Calculated properties

* Al-for-Si substitution in layer 2 of a-Ti0.62Si0.38/Si interface sample 1 (site 3, NN: 1 Ti + 4 Si): a tunnelling model on r2SCAN (VASP, relaxed) log₁₀(ρc in Ω·cm²) -9.12
* a (21-30) grain boundary in Ru with its tight atom taken out: PET-MAD (a learned potential) ΔE_seg per defect -1.92 eV, GB energy 1.68 J/m^2, excess volume per unit grain boundary area 0.289 angstrom
* Σ11(113) coincidence-site-lattice boundary in copper hosting carbon in interstitial cavity 1 (cell size ×2): LDA (SIESTA, on a learned potential's structure, single-ζ) grain boundary specific resistivity 0.5439 fΩ m²
* C hop in a-SiO2 structure C (Si⁴⁺–O–Si⁴⁺ path across site 42, θ(Si–O–Si) = 155°): HSE06 defect formation energy relative to the atom in c-Si 4.16 eV, E_mig 0.753 eV
* Se in a void of the film (site 1, with 1 Ti and 5 Si as neighbours) at a contact of amorphous Ti0.50Si0.50 on Si, wide sample 5: PET-MAD (a learned potential, unrelaxed) segregation energy E_seg from the bulk -0.492 eV
* atom of sulfur moving along Si(III)-O-Si(IV) bridge 12 (bridging angle 140°) at the model A interface between (001)-oriented silicon and SiO2: PET-MAD (a learned potential) site energy difference (final site minus initial site) 0.0966 eV, E_mig 1.76 eV
* insertion of SiHCl into the H3Si–SiH3 bond: OrbMol (a learned potential, on PBE0 structures) insertion barrier relative to separated reactants 23.26 kJ mol⁻¹, ΔEr -176.49 kJ mol⁻¹, singlet-triplet energy gap ΔEST of the attacker 157.89 kJ mol⁻¹
* O/Cu(111) (ε = +8%): BEEF-vdW (VASP) oxygen adsorption energy (θ = 1/4 ML) -1.57 eV, differential O adsorption energy from 1/4 to 1/2 ML -0.642 eV, differential Ead of O (θ from 1/2 to 1 ML) 0.686 eV, change in surface work function upon adsorption of 1/4 ML 0.77 eV, O–surface stretching frequency at 1/4 ML 362 cm^-1
* Sb-for-Si substitution in layer 2 of a-Ti0.50Si0.50/Si interface sample 15 (site 4, NN: 1 Ti + 4 Si): HSE06 + spin-orbit coupling segregation energy E_seg from the bulk -0.697 eV, electron barrier height shift -0.290 eV
* a Σ11(113) grain boundary in Mo: PET-MAD (a learned potential) GB energy 1.77 J/m^2, excess volume per unit grain boundary area 0.207 angstrom
* Ga for Ge in plane 3 (site 3, with 2 Ge and 2 Si as neighbours) at a contact of amorphous Ti0.50(Si,Ge)0.50 on Si0.5Ge0.5, sample 10: a tunnelling model on r2SCAN (VASP, relaxed) log₁₀(ρc in Ω·cm²) -9.17
* O2 on the oxygen-precovered (0001) surface of beryllium (1/2 monolayer O): BEEF-vdW (VASP) barrier to O2 dissociation 0.00 eV, O2 dissociative chemisorption energy -12.2 eV, work function Φ before O2 reaches the surface 3.83 eV
* arsenic in place of germanium at site 6, coordinated to 5 Ti and 2 Si, inside the amorphous Ti0.50(Si,Ge)0.50 layer contacting the Si0.5Ge0.5 substrate (sample 6): a tunnelling model on HSE06 + spin-orbit coupling log₁₀(ρc in Ω·cm²) -8.72
* Ir Σ27(115) with P_i at GB site 1 and H_i at GB site 3: LDA (SIESTA, on a learned potential's structure, single-ζ) grain boundary specific resistivity 0.6003 fΩ m²
* Σ27(115) grain boundary in Cu, second form, with C in hole 1 and S for its roomy atom and its tight atom taken out: r2SCAN (our DFT code, relaxing) ΔE_seg per defect -0.507 eV, GB energy 0.465 J/m^2, excess volume per unit grain boundary area 1.62 angstrom, grain boundary specific resistivity 0.9291 fΩ m²
* a Σ5(210) grain boundary in Mo with S for its tight atom: r2SCAN (our DFT code, on a learned potential's structure) grain boundary specific resistivity 1.286 fΩ m²